Calculated properties

Crystal & Space group & Case & Method & Remark & Result \\
\hline
a-Al$_{2}$O$_{3}$ slab with 7.2 surface OH per nm² & - & reaction O-H* + AlMe2(OiPr) → O-AlMe2* + iPrOH (AlMe2(OiPr) = isopropoxodimethylaluminium) at a full inhibitor layer of aniline (bound by aniline + OH* → C6H6N* + H2O; 4.5 per nm²), 1.11 nm² cell & ωB97M-V//r²SCAN+rVV10 & not checked against measurements; one patch of a glass that a learned potential made; the slab has a lower form & reaction energy (from the separated reactants to the adsorbed products) -0.96 eV; reaction energy (from the separated reactants to the separated products) -0.92 eV \\
decomposition of adsorbed CH$_{3}$N(C)CHC to adsorbed CH$_{3}$NC and adsorbed CHC on the Co(0001) surface & - & - & optB88-vdW//rev-vdW-DF2 & not checked against measurements & reaction energy (each species adsorbed separately) 0.04 eV \\
Q³ α-cristobalite SiO$_{2}$(101) surface (4.9 SiOH nm⁻²) & - & band of the Si-O stretch of OH bonded to Si (mixed with the motion of the slab's own bonds; bend of OH bonded to Si; the higher in wavenumber of 2 such; one mode per cell) at the reacting site after the step O-H* + HfCl4 → O-HfCl3* + HCl, 1.6 nm² cell & rev-vdW-DF2 & the product may have lower forms & mean length of the stretching bonds 1.633 Å \\
Pbcn ZrO$_{2}$ (001) slab in vacuum (2 cation layers) & - & indexed on a 5.0 × 5.6 × 5.2 Å cell, bare & r²SCAN+rVV10 & not checked against measurements; the Pbcn crystal isn't quite a minimum; the film left that phase as it relaxed, and what it became depends on the search & excess energy per surface area (mean of both faces, relative to the crystal) 1.470 J/m²; energy relative to the bulk monoclinic (P21/c) phase 1437.9 meV per cation; magnitude of the difference between its faces' vacuum levels 0.00 eV \\
hydroxylated (0001) face of hexagonal wurtzite ZnO with OH in bridging positions at 5.6 groups per nm² & - & (dimethylamino)trimethylsilane adsorbed, 1.08 nm² cell, gas at 10 Pa & transition-state theory on rev-vdW-DF2//r²SCAN+rVV10 & not checked against measurements; includes a rearrangement of the surface; the polar slab has an unscreened field & log10 of the equilibrium fractional coverage by the intact molecule, ignoring reactions (250 °C) -9.8 \\
oxygen vacancy (V_O) close to the interface between amorphous SiO$_{2}$ and amorphous InGaZnO$_{4}$ (model 2) & - & 5.7 Å into the amorphous SiO2 from interface 1 & TASK & one site in one model; one charge is only metastable; the same calculation in HSE06 missed its lab check & transition level above valence band of amorphous InGaZnO4 (+1/0) -0.20 eV \\
diamond cubic Si & Fd$\bar{3}$m & nearest-neighbor $\mathrm{V_{Si}}$–$\mathrm{S_{Si}}$ pair, charge -1, spin 1/2, about Cs symmetry, nucleus: Si with 3 Si at 2.36 to 2.43 Å, with the most spin, mean of 2 alike & DFT-HSE06 & sensitive to the k-mesh; rough, as it's sensitive to the k-mesh; the isotropic part lacks core polarization & principal ²⁹Si hyperfine value (smallest in size) -494 MHz; principal ²⁹Si hyperfine value (middle in size) -500 MHz; principal ²⁹Si hyperfine value (largest in size) -557 MHz \\
diamond (C) & - & $\mathrm{Cd_{C}}$, charge +1, 3 unpaired electrons, no free-carrier scattering, 1e20 defects/cm³ & r²SCAN + T-matrix and Boltzmann transport & this method missed its lab check on dopants that give free carriers; leaves out scattering by the defect's spin or reorientation & lattice thermal conductivity at 200 K 644 W/(m K); lattice thermal conductivity at 400 K 459 W/(m K); lattice thermal conductivity at 600 K 408 W/(m K) \\
gas-phase dissociation SiBr(NMe2)2⁻ → SiBr(NMe2) + NMe2⁻ & - & - & ωB97M-V//ωB97X-D3(BJ) & not checked against measurements & dissociation energy at 0 K 3.25 eV \\
gaseous Si(CH2Ph)Cl3 & - & name: (benzyl)trichlorosilane & B2GP-PLYP-D3(BJ)//ωB97X-D3(BJ) & not checked against measurements & vertical ionization energy 8.96 eV; adiabatic ionization energy 8.68 eV; anion vertical detachment energy 2.61 eV \\
AlRu & Pm$\bar{3}$m & substitutional Si on the Ru sublattice at an anti-phase boundary on (110), with a shift of 1/2[1-11], after sliding sideways from the ideal structure & DFT-r2SCAN & not checked against measurements; the reference site may not be converged & segregation energy (on the site nearest the fault plane, negative if bound) -0.143 eV \\
decomposition of adsorbed CHCHO to adsorbed HCO and adsorbed CH on the Ir(211) surface & - & - & r²SCAN+rVV10//rev-vdW-DF2 & not checked against measurements & reaction energy (each species adsorbed separately) -0.53 eV \\
near-interface H interstitial in SiO$_{2}$/Si(110) & - & 0.2 Å into the Si from interface 1, bonded to 1 Si at charge +1, bonded to 1 Si at charge -1 & DFT-HSE06 & one site in one model; one charge is only metastable; this method missed its lab check; includes rebonding & vertical level above valence band of Si (charge 0 to +1) 0.12 eV; relaxation energy after the vertical transition (charge 0 to +1) 1.28 eV; mass-weighted displacement ΔQ between the charge states (+1/0) 6.0 amu^½ Å \\
one Y atom on free-standing pristine hexagonal bilayer SiO2 & - & - & RPBE on r²SCAN+rVV10 geometries & not checked against measurements; the path didn't fully converge & barrier to pass through the sheet from its deepest site 2.55 eV \\
Al$_{2}$O$_{3}$ on (001) germanium & - & Ge atom (bonded to 1 H at 1.54 Å, 1 O at 1.88 Å and 2 Ge at 2.41 Å; 0.9 Å into the Ge from the interface) in a stack & HSE06 ΔSCF & atoms' shifts narrowly missed their lab check; one small model of the interface & core-level Ge 2p binding-energy shift (relative to the mean line inside the Ge) 0.84 eV \\
wurtzite GaN & - & $\mathrm{In_{Ga}}$, neutral & HSE06 (partly with r²SCAN force constants) + T-matrix & not checked against measurements & resonant phonon-scattering frequency 3.6 THz \\